1. P6/mmm TaB2(10-11) on P21/c SrBiO3(10-1): r2SCAN+rVV10 shortest distance across 1.39 Å, interface dipole 0.99 eV
2. MgWO₄(010) on Si₂CN₄(100): r2SCAN+rVV10 work of separation 1.28 J/m², shortest distance across 1.72 Å, interface dipole -1.71 eV
3. WSi₂N₄/HfNCl heterobilayer: HSE06 with r2SCAN's spin-orbit shift calculated lower sheet's gap 3.373 eV, calculated upper sheet's gap 2.730 eV
4. CdTe/HgₓMg₁₋ₓTe (x = 0.625), coherently strained to (001)-oriented CdTe: HSE06 with spin–orbit coupling electron barrier from the first layer into the second -0.398 eV, hole barrier from the first layer into the second -0.101 eV, calculated first layer's gap 1.266 eV, calculated second layer's gap 0.767 eV
5. Cu(001)/diamond-type C(001): r2SCAN+rVV10 spacing 1.76 Å
6. film of NiSi₂ on 4H-SiC(000-1): r2SCAN with HSE06 band edges (remark: this method failed its lab check) electron barrier 1.27 eV, hole barrier 1.87 eV; vs experiment: NiSi2 on SiC (6H): Schottky barrier for electrons = 0.4 eV (300 K, n-type, I-V)
7. AlS bilayer: r2SCAN+rVV10 normal stiffness 45.3 GPa/nm, shear stiffness 11.2 GPa/nm, gap between the layers' outermost nuclei 3.277 Å
8. Pm-3m Ti3AlC(100) on F-43m ZnSe(110): r2SCAN+rVV10 with HSE06 band edges (remark: this method failed a lab check: a barrier's change between two metals on one substrate) electron barrier 0.17 eV, hole barrier 2.17 eV
9. Cu(001)/Li₂CO₃(001): r2SCAN+rVV10 spacing 2.50 Å
10. CoAsS(010) on InGa₃N₄(010) [wurtzite (11-20)]: r2SCAN+rVV10 work of separation 2.09 J/m², shortest distance across 2.08 Å, interface dipole 0.31 eV
11. Ti₃V/HfO₂: r2SCAN with HSE06 band edges (remark: a learned potential made the glass; doubtful) hole barrier 4.267 eV
12. film of ScAg₄ on Ge(001): r2SCAN interface energy 0.40 J/m²
13. Sn(100)/Hf-terminated HfB₂(0001): r2SCAN+rVV10 work of separation 3.21 J/m², spacing 2.43 Å
14. Al₀.₂₅Ga₀.₇₅As₀.₅Sb₀.₅/In₀.₀₆₂₅Al₀.₉₃₇₅As₀.₅₆₂₅Sb₀.₄₃₇₅, coherently strained to (001)-oriented InP: HSE06 with spin–orbit coupling electron barrier from the first layer into the second 0.173 eV, hole barrier from the first layer into the second 0.300 eV, calculated first layer's gap 1.060 eV, calculated second layer's gap 1.533 eV
15. Ba₄As₂O(001) contacted by Pd₃Sn(100): r2SCAN+rVV10 with HSE06 band edges (remark: this method failed a lab check: a barrier's change between two metals on one substrate) electron barrier 0.28 eV, hole barrier 0.86 eV
16. FeBO₃(0001) on SrMg₂Bi₂(0001): r2SCAN+rVV10 work of separation 1.36 J/m², shortest distance across 1.97 Å, interface dipole 2.56 eV